DFT results

amorphous In-Ga oxide (In:Ga = 2:1), In atom (bonded to 5 O at 2.06 to 2.25 Å), defect-free, quenched sample 8 by LAK on r2SCAN geometries (remark: such values missed their lab check, which had only other elements; a learned potential made the glass) → quadrupole coupling C_Q of ¹¹⁵In 214 MHz
non-crystalline In-Zn oxide of metal composition In:Zn = 2:1, In atom (bonded to 5 O; 2.58 Å from the defect) at two interstitial H from a split H2 (charge 0; as one H on metal and a hydroxyl; the metals nearest to either H are Zn at 1.6 Å, Zn at 1.7 Å, In at 2.6 Å, Zn at 2.6 Å and In at 2.6 Å) by DFT-r2SCAN (remark: such values missed their lab check, which had only other elements; a learned potential made the glass) → quadrupole coupling C_Q of ¹¹⁵In -370 MHz, field-gradient asymmetry η 0.74